First-principles data

Compound	Symmetry	System	Method	Remark	Result
Ti2AlN	P6_3/mmc	interstitial Sb diffusion	PBEsol on r2SCAN geometries	not checked against measurements	migration energy in the (001) plane 1.38 eV; upper bound on the barrier to 3D long-range migration, Em 9.22 eV; solution energy at the highest saddle point, relative to bulk Sb 3.52 eV; energy of the true interstitial relative to the lowest-energy configuration, in which it occupies a host site 1.31 eV; migration barrier for purely interstitial diffusion, without occupying a host lattice site 11.26 eV
a-InGaZnO (In:Ga:Zn = 3:1:2)	-	In atom (with a share of the trapped electrons; neighbours O at 2.11, 2.20, 2.21 and 2.27 Å; nearest metal In at 3.02 Å; 3.26 Å from the defect) at interstitial H (charge -1; as a hydroxyl; nearest metals Zn at 2.4 Å, Zn at 2.5 Å, Ga at 2.9 Å, Ga at 3.2 Å and In at 3.3 Å)	r²SCAN	a learned potential made the glass; it may ionize in a larger cell; metals trap two of the electrons, and in HSE06 such forms are almost never as stable as charge +1; includes a lasting rearrangement of the glass	change in s-orbital occupation in the atomic sphere relative to the same atom in the defect-free structure 0.11
the reaction Al(CH3)3* → Al(CH3)2* + CH3* on Al/Sc-terminated Al3Sc(111) precovered with 5.2 I per nm²	-	1.16 nm² cell	optB88-vdW//rev-vdW-DF2	the same calculation in rev-vdW-DF2 missed its lab check on clean surfaces' barriers; the layer rearranges into a higher form than its reference, and a lower one may exist	activation energy (Ea) relative to the adsorbed reactant state 0.57 eV; reverse activation energy relative to the separately adsorbed products 0.71 eV; ETS relative to the gas-phase reactant -0.11 eV
subsurface O interstitial at the Al-terminated RuAl(100) surface	-	5.6 O/nm² adlayer (4 per cell), weakest-bound atom placed in its most stable position 2.15 to 4.3 Å beneath the surface, all others adsorbed	r2SCAN+rVV10 on rescaled rev-vdW-DF2 geometries	the same calculation in rev-vdW-DF2 missed its lab check on pure metals	energy relative to the adsorbed state O* 2.83 eV
gaseous SbCl2(NHMe)	-	name: dichloro(methylamido)antimony	binary-encounter-Bethe (BEB) theory on G0W0 levels//ωB97X-D3(BJ)	not checked against measurements	total electron ionization cross section at 10 eV 0.0318 Å²; total electron ionization cross section at 12 eV 0.666 Å²; total electron ionization cross section at 15 eV 2.92 Å²; total electron ionization cross section at 20 eV 7.01 Å²; total electron ionization cross section at 30 eV 12.4 Å²; total electron ionization cross section at 50 eV 16.5 Å²
B-site zinc with a neighboring hydrogen adatom in a substrate-free single layer of h-BN	-	-	rev-vdW-DF2	such values missed their lab check	trap level Et − Ev (0/-1) 3.35 eV; (0/-1) charge transition level relative to the vacuum level -2.63 eV; trap level Et − Ev (-1/-2) 5.18 eV; (-1/-2) charge transition level relative to the vacuum level -0.79 eV
hafnium oxide	Pca2_1	Si-on-Hf substitution next to a Ta-on-Hf substitution (SiHf–TaHf), charge -2, spin 1/2, about C1 symmetry, nucleus: O with 2 Hf at 2.01 to 2.21 Å and 1 Ta at 2.09 Å, 2.09 Å from the atom with the most spin	HSE	the electron may be partly the host's own	isotropic hyperfine parameter a for ¹⁷O 3.31 MHz; axial component of the ¹⁷O hyperfine tensor, (A∥ − A_iso)/2 -3.17 MHz; integrated spin magnetization in the atom's Voronoi volume 0.032 electrons; p-projected spin magnetization within the atom's PAW sphere 0.003 electrons
1T-SnS2-monolayer-supported Bi5 cluster	-	most favorable stacked or standing-up configuration	r2SCAN+rVV10	-	closest Bi···Bi contact within the cluster 2.95 Å; d_min to surface S 3.17 Å; total Bader charge of the cluster 0.86 e; net Hirshfeld spin moment of the cluster 0.0 μ_B; metal–support adhesion energy of the whole cluster, with the free cluster held in its adsorbed shape (positive if bound) 1.85 eV